Cd2PtZn (space group P4/mmm) (ε_biax = -2.4% in the (001) plane) was studied in PBEsol (remark: doubtful), where its strain energy per atom equals 7.794 meV per atom.